Computed values

r²SCAN+rVV10//rev-vdW-DF2 predicts that the reaction cyclo[CCCCHCHCH]* → CCHCHCHCC* on Rh(100) (remark: not checked against measurements) has a reaction energy (each species adsorbed separately) of -1.61 eV.

RPBE//rev-vdW-DF2 predicts that the conversion of adsorbed Al(C2H5)2 and adsorbed NiCl2 into adsorbed Al(C2H5)2Cl and adsorbed NiCl on Al-terminated Ni2Al3(10-11) (remark: this method puts whole depositions too far uphill) has a reaction energy (each species adsorbed separately) of -0.13 eV.

optB88-vdW//rev-vdW-DF2 gives CH4* → CH3* + H* on Si-terminated NiSi2(111) with 5.2 CH3 nm⁻² preadsorbed (1.15 nm² surface supercell) (remark: not checked against measurements) a reaction energy (each species adsorbed separately) of -0.07 eV.

r²SCAN+rVV10//rev-vdW-DF2 predicts that the reaction Si3H8* → SiH3SiH2SiH2* + H* on Ni/Si-terminated NiSi(111) precovered with 8.6 CO per nm² (1.16 nm² cell) (remark: not checked against measurements; the surface itself rearranges; the layer rearranges into a higher form than its reference, and a lower one may exist) has a reaction energy (each species adsorbed separately) of -0.44 eV.

optB88-vdW//rev-vdW-DF2 predicts that the reaction CN* → C* + N* on Si-terminated HfSi(210) (axes b < c < a) (remark: not checked against measurements; the surface itself rearranges) has a reaction energy (each species adsorbed separately) of -0.35 eV.

r²SCAN+rVV10 predicts that the etch step *Ti + *NH2 + HCl(g) → *Ti-Cl + NH3(g) (HCl turning NH2 into NH3; once the site has reacted with 2 HCl) on clean TiN(100) slab (surface unit cell of 1.16 nm²) (remark: not checked against measurements; other bonds change too) has a reaction energy (from the separated reactants to the separated products, at the best site found) of -1.37 eV.

RPBE//rev-vdW-DF2 gives the reaction between surface-bound AlI and H that leaves Al and HI adsorbed on a NiAl(100) surface terminated by aluminum (remark: this method puts whole depositions too far uphill) a reaction energy (each species adsorbed separately) of 2.09 eV.

RPBE//rev-vdW-DF2 gives the surface step Ni(acac)2* + O* → Ni(acac)* + CH3C(O)2CHC(CH3)O* on the nickel (111) surface (acac: acetylacetonate) (remark: this method puts whole depositions too far uphill) a reaction energy (each species adsorbed separately) of 0.10 eV.

RPBE//rev-vdW-DF2 gives the surface reaction of adsorbed AlH(CH3)2I with adsorbed Cu, giving adsorbed AlH(CH3)I and Cu(CH3), on the mixed Al/Cu-terminated (101) face of θ-CuAl2 (remark: this method puts whole depositions too far uphill; a bond is so stretched that an adsorbate may be little more than its pieces) a reaction energy (each species adsorbed separately) of 0.36 eV.

optB88-vdW//rev-vdW-DF2 gives cleavage of hydrogen from surface-bound SiH3I, with SiH2I and H both staying adsorbed, on Mo5Si3(110) terminated by silicon (remark: not checked against measurements) a reaction energy (each species adsorbed separately) of -0.82 eV.

ωB97M-V//r²SCAN+rVV10 gives the ligand transfer F* + SiFCl3 → Cl* + SiF2Cl2, which hands Cl to a top La atom (originally bonded to 9 F) on LaF3(0001) (1.33 nm² cell) (remark: not checked against measurements; other bonds change too) a reaction energy (from the most strongly bound state found to the separated products) of 0.76 eV.

PBE0-D3(BJ) on r²SCAN+rVV10 geometries predicts that the reaction Ga-O + HF → Ga-F + H-O of one molecule with one Ga-O bond in amorphous Ga2O3 (mean over 3 typical bonds) (remark: the same calculation in r2SCAN+rVV10 missed its lab check on reaction energies; a learned potential made the glass; the search is unsure in glasses with a metal; many such bonds gave no path; at some sites the attacked bond doesn't fully break; at some sites it includes a lasting rearrangement of the glass) has a reaction energy (from the free gas and the empty glass, negative if favourable) of -0.21 eV.

r²SCAN+rVV10 gives the reaction Al-O + H2 → Al-H + H-O of one molecule with one Al-O bond in glassy HfAl2O5 (average of 3 typical bonds) (remark: this method missed its lab check on reaction energies; a learned potential made the glass; the search is unsure in glasses with a metal; many such bonds gave no path; at some sites the attacked bond doesn't fully break) a reaction energy (from the free gas and the empty glass, negative if favourable) of 1.82 eV.

optB88-vdW//rev-vdW-DF2 predicts that the dissociation of adsorbed SiICH3 into adsorbed SiCH3 and I on the Si/Ti-terminated Ti5Si3(0001) surface (remark: not checked against measurements; the program warned about an electronic state) has a reaction energy (each species adsorbed separately) of -1.07 eV.

rev-vdW-DF2 predicts that the reaction Hf(HN(CH3)2)(N(CH3)2)Cp(NH)* → Hf(N(CH3)2)Cp(NH)* + HN(CH3)2* on Hf/N-terminated HfN(100) (remark: this method puts whole depositions too far uphill) has a reaction energy (each species adsorbed separately) of -1.20 eV.

HSE06-D3(BJ)//r²SCAN+rVV10 predicts that the reaction AlMe2* → AlMe* + Me* (further dissociation; following AlMe3 → AlMe2* + Me*; the grafted Al is bonded to two O of the surface) on pristine anatase TiO2(101) (surface cell area 1.16 nm²) (remark: not checked against measurements) has a reaction energy of 0.47 eV and a reaction energy (to the product, at the best site found) of 0.11 eV.